{"compound": "SnAu₂MgS₄", "space_group": "P4̄2m, #111", "method": "r²SCAN", "formation energy per atom [eV per atom]": -0.47}